First-principles data

## monoclinic Cs$_{2}$Cu$_{3}$SnF$_{12}$ (P2$_{1}$/c, monoclinic)
HSE06 hybrid DFT results
calculated minimum direct band gap: 4.92 eV

## orthorhombic ScHf$_{2}$TiN$_{4}$ (Cmmm, orthorhombic)
DFT (PBEsol) results
calculated bandgap energy: 0.00 eV

## monoclinic (OF$_{2}$)(PF$_{5}$) (P2$_{1}$, monoclinic)
BSE on r²SCAN results
O K-edge XLD: 21.97 Mb
E$_{CBM}$ − E$_{peak}$ for the first O K-edge XANES peak (BSE): 9.0 eV

## GdAu3O6 (P-3)
PBE0 results
remark: the magnetic order is undecided
maximum local magnetic moment: 6.90 μB
saturation magnetization: 0.60 T
energy change from FM to the most stable non-FM ordering: 0.0 meV per magnetic atom

## orthorhombic KCuO$_{2}$ (001) surface (Pmmm, orthorhombic)
r²SCAN+U results
surface energy σ: 0.43 J m⁻²

## tetragonal Li$_{2}$In$_{3}$Ge$_{3}$ (100) surface (I$\bar{4}$m2, tetragonal)
DFT (PBEsol) results
work function Φ: 4.34 eV

## Tl2Ag2TeS (P21/m), (201) surface
r2SCAN meta-GGA results
surface energy σ: 0.25 J m⁻²

## tetragonal Ni$_{3}$H$_{2}$Se (I4/mmm, tetragonal)
isotropic Eliashberg theory in r²SCAN results
r2SCAN superconducting transition temperature from isotropic Eliashberg theory: 0.5 K